Computed values

formula	space group	method	bulk modulus K [GPa]
GaAl3SbPAs2	Amm2	PBEsol+D3	72
tetragonal Hf3N7TiZr3	I4mm, no. 107	SevenNet-l3i5 (machine-learned potential)	253
tetragonal Ag5Zr	P4/mmm, no. 123	PBEsol	117
tetragonal BaGa4Pd3	P4/mmm, no. 123	HSE03	69
orthorhombic AsO8PSc2	Amm2, no. 38	GAM	84
RbKMgSnTe4	I222	PBEsol	19
RbCdInI6	P312	PBEsol	11
monoclinic Mn2S8Zr3	C2/m, no. 12	PET-OMat-S (machine-learned potential)	53
tetragonal Cd4Pt	I4/m, no. 87	PET-OMat-S (machine-learned potential)	79
tetragonal AuHf2Pt3Zr2	I4mm, no. 107	PET-OMat-S (machine-learned potential)	121
monoclinic Ca2InLaSSe3	Pm, no. 6	PBEsol	48
Hf2CS	R3m	PET-OMAD-S (machine-learned potential)	169